Task: estimate the DFT-HSE06 result for near-interfacial V_O in Si0.75Ge0.25(001)/SiO2/HfO2 (Si0.75Ge0.25 pseudomorphic to Si) (0.7 Å into the amorphous SiO2 from interface 1, the upper (001) face of Si0.75Ge0.25 against SiO2, total charge +1, reaction: among the atoms of Si-H-Si, a step that breaks Si-H and forms Si-Si and O-H) (remark: one path at one site in one model; a more direct path may be much lower; not checked against measurements).
Answer: E_a,fwd 2.31 eV

Task: estimate the HISS result for a Si dangling bond (backed by three Si, a model of the Pb1 centre) near the interface of SiO2/Si(001) (0.6 Å into the Si from interface 2, total charge 0, reaction: Si-H + HCl → Si-Cl + H2) (remark: one path at one site in one model; not checked against measurements).
Answer: E_a,fwd 1.23 eV, E_TS − E_FS 1.83 eV and energy of reaction (final minus initial state) -0.60 eV

Task: estimate the r²SCAN+rVV10 result for dangling bond on a silicon atom with two Si and one O nearest neighbors, in the vicinity of the interface of the Si(001)/SiO2/HfO2 stack (0.6 Å into the Si from interface 1, the upper (001) face of Si against SiO2, total charge 0, reaction: Si• + H2S → Si-SH + H) (remark: one path at one site in one model; the released atom ends up bonded, not free; more than one step, with one saddle converged; not checked against measurements).
Answer: E_a,fwd 0.26 eV and E_TS − E_FS 1.32 eV

Q: What does HISS give for regular Zn-O bond near the a-SiO2/a-InGaZnO4 interface (0.6 Å into the amorphous SiO2 from interface 1, total charge 0, reaction: among the atoms of Zn-O + NH3, a step that breaks In-O, In-O, Zn-O, Zn-O, Zn-O, Si-N and N-H and forms In-O, Zn-N, Zn-O, Zn-N and O-H) (remark: one path at one site in one model; a more direct path may be much lower; may include a change elsewhere in the stack; not checked against measurements)?
A: The E_a,fwd is 4.12 eV and the E_TS − E_FS is 1.73 eV.

Task: estimate the DFT-HSE06 result for a regular O atom near the interface of amorphous HfO2 on amorphous InGa3Zn2O8 (2.0 Å into the amorphous HfO2 from interface 1, total charge +1, reaction: O-H → H on another O, sought towards the channel's middle) (remark: one path at one site in one model; the reactants have a lower arrangement; not checked against measurements).
Answer: E_a,fwd 0.36 eV

Task: estimate the DFT-r2SCAN result for an O vacancy near the interface of amorphous HfO2 on amorphous InGaZnO4 (0.1 Å into the amorphous InGaZnO4 from interface 2, total charge +1, reaction: H in the O vacancy → the vacancy + H on a nearby anion) (remark: one path at one site in one model; an end point may not be fully relaxed; not checked against measurements).
Answer: E_a,fwd 1.28 eV

Task: estimate the DFT-r2SCAN result for oxygen vacancy near the a-HfO2/a-In2O3 interface (2.4 Å into the amorphous In2O3 from interface 1, total charge +2, reaction: H in the O vacancy + H on a nearby anion → the vacancy + H2) (remark: one path at one site in one model; may include a change elsewhere in the stack; the reactants have a lower arrangement; not checked against measurements).
Answer: E_a,fwd 1.13 eV and energy of reaction (final minus initial state) 0.94 eV

Task: estimate the DFT-r2SCAN result for an N vacancy near the interface of Si3N4 on the polar faces of Al0.25Ga0.75N (1.2 Å into the amorphous Si3N4 from interface 1, the metal face, (0001), of Al0.25Ga0.75N against Si3N4, total charge +1, reaction: the N vacancy + H2 → 2 H on its cations) (remark: one path at one site in one model; not checked against measurements).
Answer: E_a,fwd 0.53 eV, E_TS − E_FS 2.28 eV and energy of reaction (final minus initial state) -1.75 eV